| compound | space group | case | theory | γ_surf [J m⁻²] |
|---|---|---|---|---|
| Au2 Ti1 | I4/mmm | (001)-oriented surface, t_film = 4.2 Å | DFT-PBEsol | 1.72 |